perovskite BaZrO3 with 1 Ga for Zr and 1 interstitial H in 8 formula units, lowest arrangement found, stress-free, space group P1, pseudocubic axes a ≤ b ≤ c by DFT-PBEsol (remark: the same calculation in r2SCAN+rVV10 missed its lab check; its symmetry isn't settled) => soft-mode wavenumber along a 110 cm-1, b-axis soft-mode frequency 103 cm-1, c-axis soft-mode frequency 184 cm-1, soft-mode fraction of the ionic dielectric constant along a 0.32, Δε_soft/ε_ion along b 0.14, soft-mode share of the c-axis lattice permittivity 0.21